First-principles data

tetragonal ReMoO<sub>6</sub> [P4mm, tetragonal]
functional: PBEsol
remark: without LO-TO splitting
highest-frequency Γ mode without LO–TO splitting: 947 1/cm

Tl2BrCl [P4/mmm]
functional: optB88-vdW
remark: without LO-TO splitting
highest-frequency Γ mode without LO–TO splitting: 81 1/cm